DFT results

## InSb at −0.3% strain
golden rule on k·p from HSE with spin-orbit coupling, exact exchange interpolated by composition results
second-order radiative rate coefficient B: 0.431 10⁻¹⁰ cm³/s